Calculated properties

Q: What does PBE+D3(BJ) give for In₅PAs₂Sb₂ in R3m (at 2 gigapascals)?
A: The calculated band gap Eg is 0.00 eV.

Experiment gives unstrained ZnSnSb2 (chalcopyrite, I-42d) a = 6.273, c = 12.546 Å (298 K) and a density of 5.752 g/cm³ (X-ray).
Q: What does GGA-PBEsol give for ZnSnSb2 in I-42d (+2.4% biaxial strain in the (001) plane)?
A: The lattice constant a is 6.427 angstrom, the unit-cell parameter c is 12.30 angstrom, the volumetric mass density is 5.589 g/cc, the average nearest-neighbor distance ⟨dNN⟩ is 2.698 angstrom, the shortest Sb–X distance (X in the first shell) is 2.649 angstrom and the longest Sb bond length in the first coordination shell is 2.845 angstrom.